LiAl2 in I4/mmm | DFT-PBEsol | enthalpy of formation: -0.08 eV/atom
TcRhSi2 in P21 | DFT-r2SCAN | enthalpy of formation: -0.66 eV/atom